Crystal, Symmetry, System, Functional, Remark, Result
B2 RuZr, Pm-3m, -, BLYP, -, density of states within about 0.4 eV of the Fermi energy 0.409 states/eV per atom
Al10CrW, P312, "Ga_Al defect (site 2 of 5), 1/30 substitution", rev-vdW-DF2, -, density of states within about 0.4 eV of the Fermi energy 0.256 states/eV per atom
WTaS2Se2, P3m1, -, PBE+rVV10L, -, density of states within about 0.4 eV of the Fermi energy 0.354 states/eV per atom
Rh3LaB2, P6/mmm, -, r2SCAN meta-GGA, -, density of states within about 0.4 eV of the Fermi energy 0.422 states/eV per atom
SnVSe4, P2/m, "Br_Se defect (next to 2 Sn and 1 V), x_Br = 25%", rev-vdW-DF2, -, density of states within about 0.4 eV of the Fermi energy 0.544 states/eV per atom
InNbTiC, P-6m2, -, DFT (PBE), -, density of states within about 0.4 eV of the Fermi energy 0.398 states/eV per atom
Ta3VNb2N6, P31m, -, TPSS, -, "density of states within about 0.4 eV of the Fermi energy 0.159 states/eV per atom; energy of mixing ΔE_mix (reference states: Ta2NbN3 and V2NbN3, both in space group P-62m) -0.152 meV/atom"
NbSnS4, P-3m1, "Al substituting for Sn, 1 in 4", optB88-vdW, -, density of states within about 0.4 eV of the Fermi energy 0.463 states/eV per atom
Ti2CN, I41/amd, "O substituting for N, 1 in 8", DFT (PBEsol), -, density of states within about 0.4 eV of the Fermi energy 0.306 states/eV per atom
Ni2LuB2C, I4/mmm, -, DFT (PBE), doubtful, density of states within about 0.4 eV of the Fermi energy 0.408 states/eV per atom
Ni2Pt, P-3m1, "Al_Ni defect, x_Al = 12.5%", DFT (PBEsol), -, density of states within about 0.4 eV of the Fermi energy 1.201 states/eV per atom; degree of spin polarisation around EF -46.05 %; net spin magnetisation per cell 4.048 μ_B; maximum site-projected spin moment 0.634 μ_B
alpha-sodium iridate, -, "Bi-for-Ir substitution, 25% Bi", DFT (PBE), -, density of states within about 0.4 eV of the Fermi energy 0.384 states/eV per atom; degree of spin polarisation around EF -27.60 %; net spin magnetisation per cell 1.953 μ_B; maximum site-projected spin moment 0.634 μ_B
WTaS3Se, P3m1, -, r²SCAN+D3(BJ), -, density of states within about 0.4 eV of the Fermi energy 0.323 states/eV per atom
MoWN2, P3m1, "Sb_Mo defect, x_Sb = 25%", DFT (PBEsol), "doubtful: the average over energy may be far from the value at the Fermi level itself, and can even change the other way", density of states within about 0.4 eV of the Fermi energy 0.559 states/eV per atom
FeMnTi2, P4/mmm, "(001) biaxial strain, ε∥ = +1.5%", r2SCAN meta-GGA, doubtful, density of states within about 0.4 eV of the Fermi energy 0.714 states/eV per atom; degree of spin polarisation around EF -51.39 %; maximum site-projected spin moment 1.621 μ_B
Ti4HfS5Se5, P3m1, -, DFT-LDA, doubtful, density of states within about 0.4 eV of the Fermi energy 0.288 states/eV per atom
NbTaN2, P-3m1, "neutral V_Nb defect, 32-site supercell", DFT (PBEsol), -, density of states within about 0.4 eV of the Fermi energy 0.279 states/eV per atom
GeSi2C2Sn, P3m1, -, DFT (PBE), -, density of states within about 0.4 eV of the Fermi energy 0.125 states/eV per atom
NbPS, Immm, -, DFT (PBEsol), "doubtful: the average over energy may be far from the value at the Fermi level itself, and can even change the other way", density of states within about 0.4 eV of the Fermi energy 0.520 states/eV per atom
hcp Ir, -, "neutral Ir_i defect, 36-site supercell", DFT (PBEsol), -, density of states within about 0.4 eV of the Fermi energy 1.115 states/eV per atom
WNbSe3Te, P3m1, -, r²SCAN+rVV10, "doubtful: the average over energy may be far from the value at the Fermi level itself, and can even change the other way", density of states within about 0.4 eV of the Fermi energy 0.454 states/eV per atom
PbSiGe2, R3m, -, DFT (PBEsol), -, density of states within about 0.4 eV of the Fermi energy 0.186 states/eV per atom
Sr2Co2O5, P4/mmm, "N substituting for O (site 2 of 2), 5% N", DFT (PBEsol), -, density of states within about 0.4 eV of the Fermi energy 0.580 states/eV per atom; degree of spin polarisation around EF -68.60 %; net spin magnetisation per cell 21.51 μ_B; maximum site-projected spin moment 2.237 μ_B
CaSb2, Cmcm, "neutral V_Ca defect, 30-site supercell", DFT (PBEsol), -, density of states within about 0.4 eV of the Fermi energy 0.370 states/eV per atom
Al2LaGe2, P-3m1, "Sb_Ge defect, 1/12 substitution", LAK, -, density of states within about 0.4 eV of the Fermi energy 0.346 states/eV per atom
MoAs, P6_3/mmc, -, DFT (PBEsol), -, density of states within about 0.4 eV of the Fermi energy 0.482 states/eV per atom
MoWTa2S8, Pmm2, "Cl_S defect (next to 1 Mo and 2 Ta), x_Cl = 12.5%", DFT (PBEsol), -, density of states within about 0.4 eV of the Fermi energy 0.228 states/eV per atom
Pd3PtGeSi3, Pm, -, DFT (PBE), -, density of states within about 0.4 eV of the Fermi energy 0.265 states/eV per atom
Si5C2Ge3, Cm, "B_C defect (site 1 of 2), 1/6 substitution", DFT-LDA, -, density of states within about 0.4 eV of the Fermi energy 0.126 states/eV per atom
SnLiSc, F-43m, "Zn_Li defect, 1/8 substitution", DFT (PBE), -, density of states within about 0.4 eV of the Fermi energy 0.269 states/eV per atom
GaAlNAs, P3m1, "neutral Al-on-Ga antisite, 36-atom cell", r2SCAN meta-GGA, doubtful, density of states within about 0.4 eV of the Fermi energy 0.095 states/eV per atom
CoTa2, I4/mcm, "Fe_Co defect, 25% Fe doping, -1% biaxial strain in the (001) plane", PBE+SOC, -, density of states within about 0.4 eV of the Fermi energy 0.971 states/eV per atom